Simulation summary

Q: What does r2SCAN give for an O atom (bonded to 3 In and 1 Ga; 3.89 Å from the defect) at interstitial H (charge +1; as a hydroxyl; nearest metals Zn at 2.3 Å, Ga at 2.4 Å, Zn at 2.4 Å, In at 2.6 Å and Zn at 2.7 Å) in amorphous phase of InGaZnO4 (3 K/ps quench) (remark: such values missed their lab check; a learned potential made the glass)?
A: The oxygen-17 quadrupolar coupling C_Q is -3.00 MHz and the electric field gradient asymmetry parameter is 0.46.